Calculated properties

H interstitial in amorphous In-Al-O (In:Al = 2:1) (charge +1, as a hydroxyl whose O is bonded to In at 2.16 Å, In at 2.22 Å, In at 2.44 Å, with the next O 1.89 Å from H) was studied in r2SCAN (remark: a learned potential made the glass; this method's wavenumbers just missed their lab check), where its harmonic O-H stretch wavenumber equals 3441 cm-1, its O-H bond length equals 0.982 Å and its Bader charge of H equals 0.61 e. the aqueous cleavage of the Si-Si bond of SiF3-SiH2CH3 (a cluster model of carbon-doped silicon) by water (3 further explicit waters, in pure water, a second alternative to the lowest path found, associative path) was studied in ωB97M-V/C-PCM//B3LYP-D4 (remark: this method missed its lab check; a structure keeps a stray imaginary mode), where its Gibbs energy barrier at 25 °C (largest rise from the reactants or any minimum reached first) equals 149.8 kJ/mol. Within ωB97X-D3(BJ), gaseous Cu(SiCl3)(dmap) (dmap: 1-dimethylamino-2-propoxide) is found to have a dipole moment of 6.41 D. Within r2SCAN with half a core hole, an O atom (neighbours Ga at 1.93 Å (which has 4 O), In at 2.10 Å (6 O), In at 2.17 Å (6 O), In at 2.34 Å (7 O)) in amorphous ternary oxide containing indium and gallium in a mole ratio of 2 to 1 (defect-free, quenched sample 4, 1 eV broadening, energy scale calibrated to ZnO's measured peak) (remark: not checked against measurements; a learned potential made the glass) is found to have a peak cross-section of the O K-edge absorption (1st of 2 peaks) of 1.27 Mb and a peak cross-section of the O K-edge absorption (2nd of 2 peaks) of 1.31 Mb. The removal of one surface atom as GeBr4(g) on rutile GeO2 with 1.9 substitutions per nm² (2 Br for one O) on its originally clean (110) facet (1.07 nm² cell) was studied in RPBE//r2SCAN+rVV10 (remark: not checked against measurements; an upper bound; sensitive to the slab's thickness), where its removal energy (at the easiest site found, with any ligands taken from the surface) equals -0.43 eV. the gas-phase abstraction Rh(EtCp)(CO)2 + H → Rh(cyclo[C(CHCH3)CHCHCHCH])(CO)2 + H2 was studied in transition-state theory with Eckart tunneling on PBE0-D3(BJ)//ωB97X-D3(BJ) (remark: not checked against measurements), where its log10 of the rate constant in cm³ molecule⁻¹ s⁻¹ (100 °C, high-pressure limit) equals -12.2, its log10 of the rate constant in cm³ molecule⁻¹ s⁻¹ (200 °C, high-pressure limit) equals -11.9, its log10 of the rate constant in cm³ molecule⁻¹ s⁻¹ (300 °C, high-pressure limit) equals -11.7 and its log10 of the rate constant in cm³ molecule⁻¹ s⁻¹ (400 °C, high-pressure limit) equals -11.5. the splitting of the Si–Br bond in Si(SiH3)3–Br (a cluster mimicking Si after halogen-based etching) by molecular water under aqueous conditions (4 further explicit waters, in pure water, associative path) was studied in ωB97M-V/SMD//B3LYP-D4 (remark: this method missed its lab check; rough, as its top isn't a saddle), where its Gibbs energy barrier at 25 °C (largest rise from the reactants or any minimum reached first) equals 32.3 kJ/mol and its log10 of the Eyring rate per bond in s⁻¹ (25 °C, in pure water) equals 7.1. Within PBEsol (partly with r2SCAN force constants) + T-matrix and Boltzmann transport, substitutional W on the In site (W_In) in indium nitride (charge +3, no free-carrier scattering, averaged over directions) (remark: the same calculation in r2SCAN missed its lab check on dopants that give free carriers; the defect's scattering is probably a little low; from a small supercell, whose images affect the defect strongly; the host's gap nearly or wholly closes in this functional) is found to have a threshold defect concentration (lowering the lattice thermal conductivity at 300 K by 10%) of 3.9e+18 cm⁻³ and a threshold defect concentration (lowering the lattice thermal conductivity at 300 K by 50%) of 6.8e+19 cm⁻³. Within RPBE-D3//r2SCAN+rVV10, CoCp2 adsorbed on Si(111), with one CH3 on each top Si atom (coverage 0.87 per nm², intact) (remark: not checked against measurements) is found to have an adsorption energy (negative if bound) of -0.36 eV. Within ωB97M-V/SMD//B3LYP-D4, the aqueous cleavage of the In-N bond of In(NH2)2(NH3)-NHIn(NH2)2(NH3) (a cluster model of InN) by H2O2 (keeping its O-O bond) (3 further explicit waters, etchant at 1 mol/L, a path on which the metal first binds the new group) (remark: this method missed its lab check; includes the metal's uptake of water; the metal may hold too few waters; forms with a further bridge, which can be much lower, were left out) is found to have an electronic energy of the reactant complex relative to the separated reactants of -282.9 kJ/mol, an electronic energy of the first transition state relative to the separated reactants (In-O forms) of -269.9 kJ/mol, an electronic energy of the intermediate relative to the separated reactants (with the bond whole and a new group other than water on the metal) of -296.1 kJ/mol, an electronic energy of the second transition state relative to the separated reactants (In-N breaks) of -245.4 kJ/mol and an electronic energy of the product complex relative to the separated reactants of -270.4 kJ/mol. Within r2SCAN+rVV10//rev-vdW-DF2, the bond-breaking step O3* → O2* + oxygen adatom on rhodium (211) with a preadsorbed CH2CHCH2 density of 2.8 nm⁻² (1.07 nm² cell) (remark: not checked against measurements; an adsorbed state may be short-lived; it may split as it lands; the layer rearranges into a higher form than its reference, and a lower one may exist; the slab's lower magnetic state isn't used) is found to have a reaction energy (each species adsorbed separately) of -2.59 eV. Within HSE06 ΔSCF on r2SCAN+rVV10 geometries, an F atom (bonded to 2 La of the surface) of reacted SF6 (split into F4S (on La) and 2 × F (on La)) on bare hexagonal La2O3(0001) (coverage 0.83 per nm²) (remark: not checked against measurements; other products may be lower; a little less sure, as it converged slowly) is found to have a core-level F 1s binding-energy shift (relative to F bonded to S in gaseous SF6) of -6.34 eV. Vacancy-mediated migration of Ti in vanadium aluminum carbide (P6_3/mmc) (on Al's site, paired with a vacancy of Al) was studied in optB86b-vdW on r2SCAN geometries (remark: the same calculation in r2SCAN missed its lab check; diffusion in real samples may be far faster), where its activation energy of diffusion with equilibrium vacancies (against bulk Al) equals 3.89 eV. the gas-phase ion-pair formation e⁻ + Ta(CH2SiMe3)Cl4 → Ta(CH2SiMe3)Cl3⁺ + Cl⁻ + e⁻ was studied in B2GP-PLYP-D3(BJ)//ωB97X-D3(BJ) (remark: not checked against measurements), where its thermochemical threshold energy at 0 K equals 6.80 eV. Substitutional Sr on the Zr site adjacent to substitutional Ta on the Zr site (Sr_Zr–Ta_Zr) in monoclinic zirconia (P2_1/c) (charge -1, atom: Sr with 7 O at 2.29 to 2.47 Å, part of the defect) was studied in HSE06 ΔSCF on r2SCAN geometries (remark: such values missed their lab check, which had only other elements), where its core-level Sr 3d binding-energy shift (relative to Sr on Zr's site at charge -2) equals 0.29 eV. Within DD-r2SCAN, substitutional As on the O site (As_O) in zinc oxide (net spin 2 μB at charge +1 and 1 μB at charge 0) is found to have a transition level above valence band (+1/0) of 1.76 eV and a transition level below conduction band (+1/0) of 1.59 eV. Within r2SCAN+rVV10//rev-vdW-DF2, Al(CH3)I2* → AlI2* + CH3* on aluminum-terminated D0₂₃-phase ZrAl3(110) (remark: the same calculation in rev-vdW-DF2 missed its lab check) is found to have an activation barrier from the adsorbed reactant of 0.03 eV and an energy of the transition state relative to the gas-phase reactant of -2.05 eV. Within PBEsol, scandium and tungsten co-doped tetragonal-phase ZrO2 (P42/nmc), at 12.5% and 6.25% of cation sites, respectively (stress-free, one quasi-random Zr26Sc4W2O64 cell) (remark: not checked against measurements) is found to have a shortest edge of the pseudocubic cell of 5.057 Å, a middle edge of the pseudocubic cell of 5.078 Å and a longest edge of the pseudocubic cell of 5.181 Å. Ti on Si's site next to interstitial N in 4H-SiC (P63mc) (4H polytype, charge -1, on the Si site with 4 C at 1.88 to 1.89 Å and the C site with 4 Si at 1.88 to 1.90 Å, atom: N with 1 C at 1.38 Å, 1 Si at 1.63 Å and 1 Ti at 1.83 Å, part of the defect) was studied in HSE06 ΔSCF on r2SCAN geometries (remark: such values missed their lab check), where its core-level N 1s binding-energy shift (relative to N on C's site at charge +1) equals -3.30 eV. Within HISS, substitutional Mn on the B site (Mn_B) in c-boron nitride (net spin 3 μB at charge +1 and 4 μB at charge 0, in a metastable form at charge +1) (remark: such values missed their lab check) is found to have an emission width at 0 K (electron capture at charge +1) of 0.57 eV and an emission width at 0 K (hole capture at charge 0) of 0.53 eV. O vacancy close to the Ge(001)/HfO2 interface (0.2 Å into the amorphous HfO2 from interface 2, the lower (001) face of Ge against HfO2, at a site bonded to 2 Ge + 1 Hf) was studied in HSE06 (remark: one site in one model; the carrier is trapped on other atoms nearby; this method missed its lab check), where its isotropic Ge-73 hyperfine coupling of the atom with the most spin (charge state +1) equals -224.5 MHz. K on Zn's site in zinc-blende ZnSe (F-43m) was studied in HSE06 (remark: not checked against measurements), where its highest stable charge equals 1 e and its lowest stable charge equals -1 e. Within HSE06, Rh on Al's site in YAG (Y3Al5O12) (Ia-3d) (on the 16a site with 6 O neighbours at a mean 1.92 Å) is found to have a zero phonon line (electron capture at charge +1) of 4.46 eV, a relaxation energy (electron capture at charge +1) of 0.86 eV, a mean phonon energy (electron capture at charge +1) of 82 meV, a lower bound on the Huang Rhys factor (electron capture at charge +1) of 10.5, a classical barrier to nonradiative capture (electron capture at charge +1) of 3.77 eV and an emission peak if radiative (electron capture at charge +1) of 3.60 eV. perovskite KTaO3 with 2 K replaced by Na in a supercell of 8 formula units (one quasi-random cell, stress-free, space group P4/mmm, pseudocubic axes a ≤ b ≤ c) was studied in PBEsol on r2SCAN+rVV10 geometries (remark: this method missed its lab check; its symmetry isn't settled), where its optical permittivity along a equals 5.39, its optical permittivity along b equals 5.39 and its optical permittivity along c equals 5.39.